Simulation summary

r2SCAN with HSE06 band edges gives an Oᵢ center in Y₂ZnO₄ in No. 12 a 0–0 transition energy for electron capture starting from charge state -1 of 3.11 eV, an E_rel (e⁻ capture at q = -1) of 1.28 eV, an avg. phonon energy (e⁻ capture at q = -1) of 44 meV, a S (Huang–Rhys, lower bound) for e⁻ capture at q = -1 of 29.2, a classical barrier height Eb for radiationless electron capture at defect charge -1 of 0.66 eV and a PL band maximum ħω_max for radiative capture of a CBM electron in charge state -1 of 1.84 eV. r2SCAN with HSE06 band edges gives a P_Si center in C40 MoSi₂ (in the growth that favours it most) a defect formation energy at mid-gap of 1.15 eV. r²SCAN predicts that the (101) surface of BaMg2P2 in I4/mmm (ending in P over Mg) has a surface energy per unit area of 0.8 J m⁻². r2SCAN+rVV10 with HSE06 band edges gives a Sc_Mo center in 2H-MoS₂ in No. 194 (remark: further charges may be stable) a N_unpaired (q = 0) of 1, a N_unpaired (q = -1) of 0.00 and a N_unpaired (q = -2) of 1. HSE06 predicts that a Vac_N center in ThNBr in No. 129 (remark: further charges may be stable) has a (+3/+2) triple donor level above the valence band of 1.28 eV, a (+3/+2) triple donor level below the conduction band of 2.35 eV, a (+2/+1) double donor level above the valence band of 2.11 eV and a (+2/+1) double donor level below the conduction band of 1.52 eV. r2SCAN+U+rVV10 gives a neutral Rb vacancy in Rb3Mn2Cl7 in I4/mmm (site 4e at 0 0 0.18, Rb-rich) a change in net magnetic moment of 1 μ_B. r²SCAN gives the (100) surface of Sr₂YInS₅ in No. 36 (Sr₂YInS₅-terminated, with Sr₂YInS₅ beneath, from the bulk band edges) an IP of 5.3 eV. r2SCAN+rVV10 gives Cs₂O in No. 166 a theoretical monolayer band gap of 0.99 eV and a theoretical Eg,dir (monolayer) of 1.44 eV. r2SCAN+rVV10 predicts that In₂Se₃ in No. 12 has a formation energy of -0.6 eV atom⁻¹. Experiment gives In2Se3 (hexagonal) a formation enthalpy of -326 kJ/mol, or -0.676 eV/atom. r2SCAN with HSE06 band edges predicts that N on O's site in Ca2HfZrO6 in P21/c (site 4e at 0.14 0.2 0.44) (remark: further charges may be stable) has a N_unpaired (q = +3) of 2, a N_unpaired (q = +2) of 1, a N_unpaired (q = 0) of 1 and a N_unpaired (q = -1) of 0.00. r²SCAN predicts that the (103) surface of CeCu₂Ge₂ in No. 139 (Cu-terminated, with Ge beneath) has a direction-averaged surface stress (tensile positive) of 0.6 N/m. r2SCAN+rVV10 predicts that Hf(SO₄)₂·4H₂O in No. 70 has a binding energy per atom relative to free atoms (SOC included) of 4.44 eV atom⁻¹.